First-principles data

## Mn4GeS8 (space group F-43m), (001) surface, 4.6 Å film
HSE06 hybrid DFT results
remark: doubtful
CBM depth below vacuum: 5.52 eV

## tetragonal Ni4YSb2 (space group No. 136), (100) slab, t_film = 3.7 Å
optPBE-vdW results
vacuum work function: 4.52 eV

## cubic Co3Fe5 (space group No. 229)
DFT (PBEsol) results
total magnetic moment per atom: 2.27 μB/atom

## Mg3Hf2TaN6 (space group C2/m), (100) surface, 19.9 Å film
DFT (PBEsol) results
vacuum work function: 2.41 eV

## hexagonal NiCoAs (space group No. 189), (10-10) slab, t_film = 5.2 Å
HSE06 hybrid DFT results
average DOS within approximately ±0.2 eV of the Fermi level: 0.168 states/eV per atom

## VNi2Zn (space group P4/mmm)
PET-OMat-S (machine-learned potential) results
Hill-averaged shear modulus GH: 75.64 GPa
aggregate Young's modulus Y (VRH): 197.4 GPa
elastic stiffness constant C11: 281.4 GPa
elastic stiffness constant C12: 91.86 GPa
elastic stiffness constant C13: 132.8 GPa
elastic stiffness constant C33: 237.6 GPa

## tetragonal BiSn4La3 (space group No. 140)
optPBE-vdW results
average DOS within approximately ±0.4 eV of the Fermi level: 0.601 states/eV per atom

## CaRu2Ga3 (space group Cmcm), (110) surface, 12.1 Å film
DFT (PBEsol) results
vacuum work function: 3.82 eV

## hexagonal Sn3Cu2 (space group No. 194), (0001) slab, t_film = 6.3 Å
PET-OMat-S (machine-learned potential) results
surface energy per unit area: 0.61 J m⁻²

## CdZn2STe2 (space group Imm2), (100) surface, 12.6 Å film
HISS+SOC results
remark: doubtful: it includes the strain energy of another functional's geometry
surface energy per unit area: 0.25 J m⁻²

## Ti6C5, (110) film, about 9 Å thick
DFT (PBEsol) results
vacuum work function: 2.78 eV

## tetragonal CrMo2TaN2 (space group No. 99), neutral antisite Ta on the Cr sublattice, relative to the pure elements, supercell of 24 atoms
DFT (PBEsol) results
formation energy: -1.76 eV

## Sn2AuPtSr, film, in (100) orientation,, thickness: approx. 9 Å, indexing: ordered cell, substitution: In for outermost Sn
WC results
remark: doubtful
average DOS within approximately ±0.2 eV of the Fermi level: 0.487 states/eV per atom

## Ca3Sc2HfAs6 (space group C2/m), neutral Hf-on-As antisite (site 2 of 2), 36-atom cell, from the pure elements
MS-B86bl results
remark: doubtful: it includes the strain energy of another functional's geometry
formation energy: 2.45 eV

## Ba2Ga3Sn (space group Pmm2), Sb substituting for Sn, 1 in 4
r2SCAN+SOC results
remark: doubtful: it includes the strain energy of another functional's geometry
energy of substitution: -0.38 eV

## rhombohedral Ba4N2F (space group No. 166), As-for-N substitution, sublattice concentration 1/8
HSE06 hybrid DFT results
average DOS within approximately ±0.4 eV of the Fermi level: 0.203 states/eV per atom

## SrIrGe3 (space group I4mm), (100) surface, 11.1 Å film
HSE06 hybrid DFT results
average DOS within approximately ±0.2 eV of the Fermi level: 0.329 states/eV per atom

## SrNiS2O (space group Cmcm)
HSE12 results
calculated band-gap energy: 0.00 eV

## tetragonal Co2ZrAs2 (space group No. 129)
MACE-MPA-0 (machine-learned potential) results
remark: without LO-TO splitting
top zone-centre optical mode: 320 cm-1

## SrLa2Cu6, (10-10) film, about 13 Å thick ({11-20} on the underlying hexagonal axes)
HISS results
vacuum work function: 3.17 eV

## tetragonal Ti5Te4 (space group No. 87), (101) slab, t_film = 6.9 Å
DFT (PBEsol) results
calculated band-gap energy: 0.00 eV

## CaY2Cu (space group P4/mmm)
r2SCAN+SOC results
average DOS within approximately ±0.4 eV of the Fermi level: 1.027 states/eV per atom

## orthorhombic Zn3Rb2S4 (space group No. 72), Sb-for-S substitution, sublattice concentration 1/16
M08-SO results
remark: doubtful
calculated largest energy gap near the Fermi level: 3.601 eV

## VPd3 (space group Pm-3m)
WC results
largest single-site spin moment (m_max): 1.283 μ_B